* short-circuited Ru(0001)/Pca2_1-Hf0.5Zr0.5O2(111)/Ru(0001) heterostructure, 6 cation planes thick, ordered alloy, hcp Ru strained to fit the film, abrupt single-domain model, polarization counted from cubic fluorite, with Pt in place of the metal of the electrode's first plane at its top interface, polarized toward the top interface, at the interface that the polarization points toward: r2SCAN+rVV10 (remark: not checked against measurements) areal density of contacts from the film's O to the electrode's Pt 4.4 per nm², shortest length of contacts from the film's O to the electrode's Pt 2.11 Å, mean length of contacts from the film's O to the electrode's Pt 2.12 Å, areal density of contacts from the film's Hf to the electrode's Pt 13.3 per nm², shortest length of contacts from the film's Hf to the electrode's Pt 2.94 Å, mean length of contacts from the film's Hf to the electrode's Pt 3.32 Å